Computed values

HSE12s gives a Mn-on-Sn substitution in Fe3Sn (space group P6_3/mmc) (1 in 6) a D(E) averaged from about 0.4 eV below to about 0.4 eV above EF of 0.283 states/eV per atom and a degree of spin polarisation around EF of -24.81 %.

GGA-PBEsol predicts that a Bi-on-Sn substitution in Y3RhPd2Sn3 (space group P31m) (1 in 9) has a D(E) averaged from about 0.4 eV below to about 0.4 eV above EF of 0.448 states/eV per atom.

GGA-PBEsol predicts that neutral Ta on the Ti site (site 2 of 3) in Ti5TaC5 (space group P-1) (33-atom cell) (remark: doubtful: it relaxed to a cell whose proportions differ from the given one's by over 8%) has a D(E) averaged from about 0.4 eV below to about 0.4 eV above EF of 0.360 states/eV per atom.

GGA-PBEsol predicts that neutral Ca on the Al site (site 2 of 4) in BaCa3Al8 (space group P3m1) (36-atom cell) has a D(E) averaged from about 0.4 eV below to about 0.4 eV above EF of 0.509 states/eV per atom.

optPBE-vdW predicts that Ba8Sr6Ir (space group R-3) has a D(E) averaged from about 0.4 eV below to about 0.4 eV above EF of 1.342 states/eV per atom.

DFT-LDA predicts that a Mn-on-Al substitution in purple plague (AuAl2) (space group Fm-3m) (1 in 16) has a D(E) averaged from about 0.4 eV below to about 0.4 eV above EF of 0.342 states/eV per atom, a degree of spin polarisation around EF of -3.76 %, a net spin magnetization integrated over the cell of 3.74 μB and a maximum local spin moment of 3.885 μB.

GGA-PBEsol gives MnFe3Ni8 (space group Fmmm) a D(E) averaged from about 0.4 eV below to about 0.4 eV above EF of 1.038 states/eV per atom, a degree of spin polarisation around EF of -26.64 % and a maximum local spin moment of 2.845 μB.

GGA-PBEsol predicts that neutral H at an interstitial site in FeCo4Pt5 (space group Pmmm) (40-atom cell) has a D(E) averaged from about 0.4 eV below to about 0.4 eV above EF of 1.081 states/eV per atom, a degree of spin polarisation around EF of -52.32 %, a net spin magnetization integrated over the cell of 48.07 μB and a maximum local spin moment of 2.949 μB.

r²SCAN+SOC gives an Au-on-Ir substitution in Y4RuIr (space group C2/c) (1 in 4) a D(E) averaged from about 0.4 eV below to about 0.4 eV above EF of 0.811 states/eV per atom.

GGA-PBEsol predicts that a P-on-N substitution in MnN (space group I4/mmm) (1 in 16) has a D(E) averaged from about 0.4 eV below to about 0.4 eV above EF of 0.549 states/eV per atom, a degree of spin polarisation around EF of -0.33 % and a maximum local spin moment of 2.876 μB.

r2SCAN meta-GGA gives Ru substituting for Al in Ti5Al2C3 (space group R-3m) (1 in 8) a D(E) averaged from about 0.4 eV below to about 0.4 eV above EF of 0.438 states/eV per atom.

HSE06 hybrid DFT gives a neutral Al vacancy (next to 2 Al) in Ca5Al4 (space group C2/m) (36-atom cell) a D(E) averaged from about 0.4 eV below to about 0.4 eV above EF of 0.518 states/eV per atom.

r²SCAN+rVV10 gives a neutral Ge vacancy in Sr3PtGa3Ge2 (space group P31m) (27-atom cell) a D(E) averaged from about 0.4 eV below to about 0.4 eV above EF of 0.347 states/eV per atom.

r2SCAN meta-GGA gives a Sb-on-Co substitution in fct CoPt (1 in 16) (remark: doubtful: the cells may be in different spin or electronic states, so their differences needn't come from the stated change) a D(E) averaged from about 0.4 eV below to about 0.4 eV above EF of 0.736 states/eV per atom and a degree of spin polarisation around EF of -61.67 %.

HSE06 hybrid DFT predicts that Sc4GaC2Sb (space group P-6m2) has a D(E) averaged from about 0.4 eV below to about 0.4 eV above EF of 0.209 states/eV per atom.

HSE06 hybrid DFT gives PdNb2Se6 (space group C2/m) a D(E) averaged from about 0.4 eV below to about 0.4 eV above EF of 0.133 states/eV per atom.